DFT results

Compound	Symmetry	System	Method	Remark	Result
Al3Hf	I4/mmm	Hf vacancy, D022 structure	PBEsol + defect scattering theory	not checked against measurements	residual resistivity in the dilute limit (averaged over directions) 38.2 μΩ cm per at.%
rhombohedral AuNi3Si6	R-3m	DFT-r2SCAN optimised crystal structure	LAK	-	product ρλ of resistivity and mean free path (constant mean free path, along a) 13.3 ×10⁻¹⁶ Ω m²; product ρλ of resistivity and mean free path (constant mean free path, along c) 65.9 ×10⁻¹⁶ Ω m²; product ρλ of resistivity and mean free path (constant mean free path, from the conductivity's mean over directions) 18.1 ×10⁻¹⁶ Ω m²